* ordered MoSe<sub>1.25</sub>S<sub>0.75</sub> [#8]: rev-vdW-DF2 average volume per atom 19.6 A^3/atom
* BaSrTi<sub>2</sub>O<sub>6</sub> [#123], uniaxial [001] strain of +0.5%: DFT-PBEsol a-axis length 3.932 Å, cell parameter along the c axis 7.908 Å, theoretical density 5.660 g/cc, average distance from each atom to its closest neighbor 2.121 Å, smallest first-neighbour distance of strontium 2.741 Å, d<sub>max</sub> from Sr to its first coordination shell 2.780 Å
* Hg<sub>4</sub>MgSeTe<sub>4</sub> [#82], uniaxial [110] strain of +0.75%: MACE-MPA-0 (machine-learned potential) strain-induced change in total energy 0.187 meV per atom, σ<sub>uniaxial</sub> (tensile > 0) 0.227 GPa
* ordered ZnS<sub>0.5</sub>Se<sub>0.5</sub> [#156], biaxially strained by +2% in the (0001) plane: DFT (LDA) min. optical phonon freq. at Γ (imag. as negative) 59.70 1/cm
* L12 FePd3 [Pm-3m]: MACE-MPA-0 (machine-learned potential) polycrystalline P-wave velocity 5.145 km/s, isotropic aggregate V<sub>S</sub> 2.763 km/s, Θ<sub>D</sub> (elastic) 374.1 K
* ordered Hf<sub>0.5</sub>Ti<sub>0.5</sub>Ge [#166]: DFT-PBE min. optical phonon freq. at Γ (imag. as negative) 147.1 1/cm
* LiY<sub>2</sub>Pt [#225]: SCAN average volume per atom 21.5 A^3/atom
* Ni2SSe [P-6m2]: DFT-PBEsol average volume per atom 13.8 A^3/atom
* Ti<sub>3</sub>Ta<sub>3</sub>C<sub>4</sub>N<sub>2</sub> [#99]: DFT-PBE E<sub>f</sub> -1.01 eV/atom
* ordered Sn<sub>0.2</sub>Si<sub>0.8</sub>C [#156], biaxially strained by +0.5% in the (11-20) plane: PBE+D3(BJ) theoretical minimum direct band gap 2.175 eV
* FeCoB<sub>2</sub> [#31], biaxially strained by -1.5% in the (010) plane: SevenNet-0 (machine-learned potential) average volume per atom 7.8 A^3/atom
* ordered Si<sub>1.5</sub>Ge<sub>0.5</sub>C [#156], at 2 GPa: GFN1-xTB (tight binding) (remark: doubtful: the average over energy may be far from the value at the Fermi level itself, and can even change the other way) electronic density of states near the Fermi level (within about 0.4 eV) 0.289 states/eV per atom
* CoPtB [#46]: BLYP average volume per atom 11.5 A^3/atom
* In3PAs2 [P3m1]: GFN1-xTB (tight binding) average volume per atom 27.5 A^3/atom
* YSc<sub>2</sub>In<sub>2</sub>N<sub>5</sub> [#44]: DFT (r2SCAN) low-frequency dielectric constant 48.7
* ordered AlSe<sub>0.5</sub>S<sub>0.5</sub> [#187]: r²SCAN+rVV10 min. optical phonon freq. at Γ (imag. as negative) 25.93 1/cm